crystal, space group, functional, field gradient Vzz (Sn) [×10²¹ V/m²], field gradient's asymmetry (Sn)
Zn3Ga2Sn, C2/m, r2SCAN meta-GGA, -3.88, 0.32